r2SCAN with HSE06 band edges predicts that Mn_{Ga} in monoclinic Ga2O3 (Wyckoff position 4i, 6-fold coordinated by O, average bond length 2.00 Å) (remark: less sure for a partly filled d or f shell; the host's gap may be too narrow; this method missed its lab check) has a transition level above valence band (+1/0) of 2.69 eV, a transition level below conduction band (+1/0) of 1.50 eV, a transition level above valence band (0/-1) of 3.69 eV and a transition level below conduction band (0/-1) of 0.51 eV.